Calculated properties

Compound & Space group & System & Theory & Remark & Result \\
\hline
hydroxylated wz-ZnO(0001) (5.6 μ-OH nm⁻²) & - & surface Zn atom (bonded to 3 O, and to O of the adsorbate; 1.3 Å below the adsorbate-free surface's top heavy atom) beside the adsorbed product of the step O-SnMe3* + H2O → O-SnMe2(OH)* + CH4 (earlier: SnMe4 binds at O-H and loses Me as CH4), coverage 0.92 per nm² & HSE06 ΔSCF on r2SCAN+rVV10 geometries & its lab check passed, but had no case like this; the slab has an unscreened polarization field; the slab's own field lowers the top's lines by roughly 0.2 eV against the substrate's; its calibration, in a metal, may not carry over; the product may have lower forms & E_B(Zn 2p3/2) (adsorbate-free surface E_vac = 0, calibrated to one experimental line) 1024.21 eV \\
amorphous Ta₂O₅ with 4.7×10¹⁴ OH/cm² & - & reaction O-H* + O-TaCl4* → (O)2TaCl3* + HCl (later ligand exchange; following O-H* + TaCl5 → O-TaCl4* + HCl; the grafted Ta is bonded to one O of the surface; one surface proton has also moved), 1.27 nm² cell & transition-state theory on rev-vdW-DF2//r2SCAN+rVV10 & r2SCAN+rVV10 missed its lab check on barriers; may be largely strain; one patch of a glass that a learned potential made & lg(k/s⁻¹) at 100 °C 5.1; lg(k/s⁻¹) at 200 °C 6.6; lg(k/s⁻¹) at 300 °C 7.6; lg(k/s⁻¹) at 400 °C 8.3 \\
(101) surface of α-cristobalite SiO₂ with a single-silanol density of 4.9 nm⁻² & - & etch step (*NH)SiF(CH3)2 + H2O(g) → *NH2 + SiF(CH3)2(OH)(g) (H2O breaking the last Si-N back bond), 1.63 nm² cell & r2SCAN+rVV10 & - & change in supercell dipole along the outward surface normal, from the pre-reaction surface to the post-reaction surface free of gaseous products -0.26 e Å \\
RhSi & Pnma, No. 62 & sulfur trapped by the silicon vacancy, S next to 6 Rh and 2 Si & RPBE on rescaled r2SCAN geometries & not checked against measurements & interstitial S–vacancy binding energy without zero-point correction (positive = attractive) 4.88 eV; zero-point-corrected vacancy binding energy E_bind of interstitial S (ZPE from r2SCAN, positive when binding is favorable) 4.91 eV \\
the aqueous cleavage of the Si-Si bond of SiHF2-SiH3 (a cluster model of silicon) by acid hydrolysis with H3O⁺ & - & 3 further explicit waters, etchant at 1 mol/L, associative path & LC-ωPBE-D3(BJ)/SMD//B3LYP-D4 & this method missed its lab check; the change with temperature is unreliable; probably too high, as the hydronium must stay beside the bond & log10 of the per-bond transition state theory rate in s⁻¹ at 80 °C in 1 M etchant -13.0; log10 of the per-bond transition state theory rate in s⁻¹ at 160 °C in 1 M etchant -10.1 \\
reaction Ru(hfac)2(CO)2* → Ru(CF3C(O)CC(CF3)O)(hfac)(CO)2* + H* on Ru(0001) precovered with 5.0 O per nm² & - & 1.59 nm² cell, hfac: hexafluoroacetylacetonate & harmonic transition-state theory on RPBE//rev-vdW-DF2 & the barrier may be too high, as the path starts above the reactants' lowest state; any barrier to entering the layer is left out; may be too fast, as any rise to the separated fragments isn't counted & log10 γ (reaction probability per gas-phase collision with the surface, no blocking by the layer, 300 °C) -42.5 \\
clean (1̄11)-oriented monoclinic ZrO₂ surface & - & Ti atom (bonded to 4 Cl, and to O of the surface) of intact adsorbed TiCl4, coverage 0.75 per nm² & r2SCAN+rVV10 & - & minimum Ti–Cl bond length 2.19 Å; longest Ti-Cl bond distance 2.54 Å; interatomic distance of the Ti-O bond (adsorbate to substrate) 1.74 Å; vertical distance above the highest heavy atom of the adsorbate-free surface 1.6 Å \\
W₂C & P3̄1m, No. 162 & migration of the germanium interstitial & RPBE on r2SCAN geometries & not checked against measurements & in-plane migration barrier, (001) plane 0.79 eV; 3D migration barrier 2.28 eV; dissolution energy of Ge at the rate-limiting saddle point (reference: bulk germanium) 6.02 eV \\
I elimination, SiI₃N(C(CH₃)(NCH₃))(CH₃)* → SiI₂N(C(CH₃)(NCH₃))(CH₃)* + I*, on Ni/Si-terminated NiSi(010) (b < a < c axis convention) & - & - & r2SCAN+rVV10//rev-vdW-DF2 & the same calculation in rev-vdW-DF2 missed its lab check & saddle-point energy with respect to the gaseous reactant -2.00 eV \\
CO₂ adsorbed on silicon (100)-(2×1) with one NH₂ and one H on every dimer, the NH₂ groups lined up on the same side of the row & - & coverage 0.85 per nm², intact & r2SCAN+rVV10 & at best metastable, as a reacted form is lower in r2SCAN+rVV10 & net Bader charge of the adsorbate -0.03 e; vacuum level shift upon adsorption 0.06 eV \\
Cl substituting for Si at the coincidence interface of B20 CoSi(001) with Ru(0001) & - & one solute atom per 0.96 nm², matched at 5:15 surface cells, rotated by 11.6°, Ru strained by 2.5% and -1.4% & r2SCAN meta-GGA & not checked against measurements; an idealized interface, with no sites tried inside the Ru; r2SCAN probably overstates its magnetism; may not be fully relaxed; the host has moments that may be an artifact; the interface was relaxed in a higher electronic state; the conductor would break within itself first & free surface segregation energy, bulk CoSi substitutional site → CoSi fracture surface (negative when surface-bound) -5.33 eV \\
SiF₃-SiH₂CH₃ + HF₂⁻ in water, Si-Si bond cleavage (cluster model of C-doped silicon) & - & 3 further explicit waters, etchant at 1 mol/L, associative path & ωB97M-V/C-PCM//B3LYP-D4 & this method missed its lab check; the change with temperature is unreliable & log10 of the per-bond transition state theory rate in s⁻¹ at 80 °C in 1 M etchant -0.7 \\
2H-WSe₂:Hf (P63/mmc, [Hf] = 6.7×10²⁰ cm⁻³, 4.17% of W sites) & - & bulk layered crystal, periodic array of neutral dopants, at the undoped r2SCAN+rVV10 lattice & r2SCAN on r2SCAN+rVV10 geometries & the same calculation in HSE06 missed its lab check & relative change in the optical effective mass due to spin-orbit coupling for the undoped host at the same hole density in the rigid-band approximation 2 % \\
aqueous F⁻-induced Si–Si bond cleavage of SiH₂–SiH₂ within the SiH₂(SiH₂)₅ ring, a cluster model for a-Si & - & 3 further explicit waters, etchant at 1 mol/L, associative path & ωB97M-V/SMD//B3LYP-D4 & this method missed its lab check & relative Gibbs energy of the pre-reactive complex (25 °C, separated reactants as zero) 30.1 kJ mol⁻¹; ΔG‡(TS1) vs. separated reactants (Si–F formation, 25 °C) 54.3 kJ mol⁻¹; Gibbs free energy of the first intermediate (adduct) relative to the separated reactants at 25 °C 49.9 kJ mol⁻¹; second-intermediate free energy referenced to the free reactants (bond broken, entering group bonded to the centre, 25 °C) 80.8 kJ mol⁻¹; INT3 free energy at 25 °C referenced to infinitely separated reactants (after bond scission, with a new group on the reaction center) 80.4 kJ mol⁻¹; Gibbs free energy of the fourth transition state (H transfer) relative to the separated reactants at 25 °C 92.4 kJ mol⁻¹ \\
freestanding HfO₂ membrane with (100) faces and 6 cation layers, derived from the antipolar orthorhombic Pbca polymorph & - & indexed on a 10.0 × 5.2 × 5.0 Å cell, at -3% biaxial strain, bare & one-shot HSE06 on r2SCAN+rVV10 orbitals and geometries & not checked against measurements; it may have no barrier to the lower form; only metastable; the k-mesh can miss a band edge & bulk-based electron affinity of the surface with the higher vacuum level 2.88 eV; electron affinity from the bulk CBM at the surface with the lower vacuum level 2.83 eV \\
reaction MoI* → Mo* + I* on Si-terminated Mo₃Si(110) precovered with 11.8 Si per nm² & - & 1.35 nm² cell & rev-vdW-DF2 & this method puts whole depositions too far uphill; the surface itself rearranges & energy of reaction with all species adsorbed separately 0.32 eV \\
reaction in which H₂O₂ in water oxidizes the aluminum–nitrogen bond of the AlN model cluster Al(OH)₂(H₂O)-NH₂ & - & 3 further explicit waters, etchant at 1 mol/L, multistep oxidation & ωB97M-V/C-PCM//B3LYP-D4 & this method missed its lab check; includes the metal's uptake of water; the metal may hold too few waters & relative Gibbs energy of the pre-reactive complex (25 °C, separated reactants as zero) -2.0 kJ mol⁻¹; Gibbs activation energy ΔG‡ of TS1 measured from the separate reactants (2 H transfers with formation of the Al-O bond, 25 °C) 42.8 kJ mol⁻¹; Gibbs free energy of the intermediate (bond intact, new non-water ligand on the metal) relative to the separated reactants at 25 °C 16.9 kJ mol⁻¹; product-complex free energy at 25 °C, referenced to the free reactants -102.1 kJ mol⁻¹ \\
AlN(0001) with 75% of a monolayer of F, counted per top Al atom & - & recoil ejection of Al from the surface, kick along the outward normal to the Al atom, which has 3 Al-N and 2 Al-F bonds to the surface and lies 1.69 Å below the highest atom, 1.00 nm² cell at 0 K, one trajectory after a recoil of 18.23 eV & r2SCAN molecular dynamics & - & aluminum height increase Δh at 41.78 fs 3.57 Å; aluminum height increase Δh at 48.82 fs 4.01 Å; aluminum height increase Δh at 58.16 fs 4.53 Å; aluminum height increase Δh at 68.61 fs 5.04 Å; aluminum height increase Δh at 80 fs 5.54 Å \\
BAs & F4̄3m, No. 216 & B-site Cd at the 30° As-core Shockley partial, Burgers vector 1/6⟨112⟩, line along ⟨110⟩, glide plane (111), core structure: glide set, with its core atoms paired along the line, one defect per 13.5 Å of line & dielectric-dependent r2SCAN hybrid on r2SCAN geometries & the same calculation in r2SCAN missed its lab check in Si; includes the potential of a charged line, which depends on the cell & defect–dislocation binding energy for q = -1, positive for attraction 1.65 eV \\
amorphous Al3O3N & - & reaction Al-N + NH3 → Al-NH2 + H-N of one molecule with one Al-N bond, at one 1.91 Å bond picked as typical, with the attacked Al bonded to 1 O and 3 N, and the leaving N to 4 Al at angles of 87°, 113° and 114° to the bond & transition-state theory on r2SCAN+rVV10 & not checked against measurements; a learned potential made the glass; other bonds change too; the search is unsure in glasses with a metal; includes the molecule's move from another atom, where it may react more easily; the attacked bond doesn't fully break; no tunnelling or back reaction & log10 of the reaction rate constant k in s⁻¹ at 400 °C, starting from the molecular precursor state beside the bond 2.7; log10 of the reaction rate constant k in s⁻¹ at 900 °C, starting from the molecular precursor state beside the bond 7.2 \\
isolated Ti atom adsorbed on a bare, distorted cubic TaN(100) slab & - & unreacted with the surface & RPBE & the same calculation in r2SCAN+rVV10 missed its lab check; the intact adatom is only metastable; a soft, vacancy-free slab, unlike the real crystal & adatom binding energy E_b, free-atom reference (positive = bound) 3.58 eV \\
beta-Ga₂O₃ & - & (Ca_{Ga}–v_{O}) defect complex, on the O site with 3 Ga neighbours at a mean 1.91 Å and the Ga site with 6 O neighbours at a mean 2.00 Å, net spin 1 μB at charge 0 and 0 μB at charge -1, in a metastable form at charge -1 & HISS & one charge is never the lowest (negative U); the host also self-traps holes; such values missed their lab check & vertical optical emission energy, defect to valence band, charge -1 before capture 2.42 eV; vertical photoionisation energy for hole release from charge state 0 5.32 eV \\
aqueous cleavage of the Si-C bond of Si(OH)₃-CH₂F (a cluster model of a low-k film, as made or after a plasma) by acid hydrolysis with H₃O⁺ & - & 3 further explicit waters, etchant at 1 mol/L, associative path & ωB97M-V/SMD//B3LYP-D4 & this method missed its lab check; probably too high, as the hydronium must stay beside the bond & E_el(reactant complex) − E_el(separated reactants) -40.3 kJ mol⁻¹; electronic energy of the Si–O bond-forming first transition state with respect to the separated reactants 1.0 kJ mol⁻¹; electronic energy of INT (adduct) relative to infinitely separated reactants -11.1 kJ mol⁻¹; ΔE_el(TS2, Si–C cleavage + 2 H transfers) vs. separated reactants 135.5 kJ mol⁻¹; product complex (PC) electronic energy relative to infinitely separated reactants -138.3 kJ mol⁻¹ \\
H_i defect in amorphous In-Hf-Zn oxide, cation ratio In:Hf:Zn = 3:1:2 & - & 145-atom sample no. 4, Fermi level at the conduction band minimum, against ½H2 & HSE06 hybrid DFT & a learned potential made the glass; the activation energy is too high, to judge by measurements on In-Ga-Zn oxides & E_form,min + E_mig (long-range), charge +1 0.48 eV \\
Ag_5 cluster supported on a MoSe₂ monolayer & - & unreacted with the surface & DFT (PBEsol) & the same calculation in r2SCAN+rVV10 missed its lab check; the flat form isn't level & flat-lying to heaped or upright conversion energy -0.03 eV \\
Mo & Im-3m & ordered alloy with Zn on 1 of 16 Mo sites, neutral Mo15Zn cell of symmetry Pm-3m, in tension along [100], other stresses relaxed & r2SCAN meta-GGA & - & deformation energy ΔE at 1% strain in tension 1.6 meV per atom; deformation energy ΔE at 2.5% strain in tension 9.9 meV per atom; deformation energy ΔE at 5% strain in tension 37.2 meV per atom; deformation energy ΔE at 7.5% strain in tension 78.0 meV per atom; deformation energy ΔE at 10% strain in tension 129.0 meV per atom; deformation energy ΔE at 12.5% strain in tension 185.7 meV per atom \\
bare GaSb(110) & - & etch step (*Br)(*SbH)GaBr2 → the surface without it + GaBr3(g) (GaBr3 leaving; once the site has reacted with 3 HBr), 1.58 nm² cell & r2SCAN+rVV10 & not checked against measurements & reaction energy including product desorption 1.47 eV \\
antipolar Pbca phase of HfO₂ with 6.25% Ti substitution on the cation sublattice & - & clamped to the polar phase's (111) plane at -2% biaxial strain, in its own lowest orientation, one quasi-random Hf30Ti2O64 cell & r2SCAN+rVV10 & - & mean Bader charge on Ti atoms 2.36 e; mean Bader charge on Hf atoms 2.73 e; mean Bader charge on O atoms -1.35 e \\
wurtzite Al0.75Sc0.25N with Si on 6.25% of the cation sites and compensating vacancies on 2.08% of the cation sites & - & (0001) film at +2% biaxial strain, one quasi-random Al32Sc12Si3N48 cell, lowest unconstrained path found for polarization reversal in 48 formula units & r2SCAN+rVV10 & not checked against measurements & polarisation switching barrier 56.8 meV per formula unit \\
α-Al₂O₃ & R3̄c, No. 167 & point defect Niᵢ, charge +3, spin 1/2, about Ci symmetry, nucleus: O with 1 Ni at 1.85 Å and 4 Al at 1.91 to 2.17 Å, 1.85 Å from the atom with the most spin, mean of 2 alike & r2SCAN on HSE06 geometries & in a test radical the isotropic part was over 25% off the all-electron value & ¹⁷O A_iso -11.5 MHz; ¹⁷O anisotropic hfi parameter (A∥ − a)/2 -1.24 MHz \\
substitutional F on the O site in amorphous In-Ga-O (In:Ga = 1:2) & - & - & DD-PBE0 & a learned potential made the glass; not checked against measurements & standard deviation over sites of the Fermi level, counted upwards from the conduction band minimum, at which the ion takes two electrons and parts into a neutral O vacancy and a distant ion (charge +1) 0.27 eV \\
a free-standing (100) film of 6 cation layers cut from polar orthorhombic (Pca21) ZrO2 & - & polar axis c, 1×2 cell, bare, doped with 2 Nd for Zr and 1 O vacancy per 51 Å² cell, dopants in the second cation layer & LDA on r2SCAN+rVV10 geometries & not checked against measurements & Nd substitution energy, hexagonal Nd₂O₃ consumed and monoclinic ZrO₂ produced 0.464 eV per Nd; change in the vacuum level difference across the slab relative to the undoped slab (surface closer to the dopants minus surface farther away) -0.62 eV \\